Simulation summary

Q: What does DD-PBE0 on HSE06 geometries give for interstitial N in α-quartz SiO2 (P3221) (charge -2, spin 1/2, about C1 symmetry) (remark: this charge is never the stable one)?
A: The net spin on all the N atoms is 0.75 electrons, the net spin on all the O atoms is 0.26 electrons and the net spin on all the Si atoms is -0.01 electrons.

Q: What does r²SCAN with semicore states give for an O atom (bonded to 1 In, 1 Ga and 2 Zn at 1.83 to 2.12 Å) in amorphous InGaZnO₄ generated with a cooling rate of 3 K/ps (no defects, quench #1) (remark: such values missed their lab check; a learned potential made the glass)?
A: The quadrupole coupling C_Q of ¹⁷O is -2.99 MHz.